{"formula": "monoclinic MoEuO4", "sg": "C2/c", "case": "S dopant on an O site, site fraction 1/16", "xc": "PBEsol", "net spin magnetization integrated over the cell [Bohr magnetons]": 28, "largest local spin magnetic moment μ_spin [Bohr magnetons]": 6.525}
{"formula": "tetragonal Ag2BeSiSe4", "sg": "I-4", "case": "Co dopant on an Ag site (site 1 of 2), site fraction 1/10", "xc": "PBEsol", "net spin magnetization integrated over the cell [Bohr magnetons]": 2, "largest local spin magnetic moment μ_spin [Bohr magnetons]": 1.684}
{"formula": "W2MoSe2Te4", "sg": "P3m1", "case": "neutral W vacancy (next to 6 Se), 36-atom cell", "xc": "BEEF-vdW", "remark": "doubtful: the moment doesn't fit the electron count, so bands are partly filled on this k-mesh", "net spin magnetization integrated over the cell [Bohr magnetons]": 1.462, "largest local spin magnetic moment μ_spin [Bohr magnetons]": 0.290}
{"formula": "Al6P3AsSb2", "sg": "P3m1", "case": "Hg substituting for Al (site 4 of 6), 1 in 18", "xc": "TASK", "remark": "doubtful: the moment doesn't fit the electron count, so bands are partly filled on this k-mesh", "net spin magnetization integrated over the cell [Bohr magnetons]": 0.576, "largest local spin magnetic moment μ_spin [Bohr magnetons]": 0.071}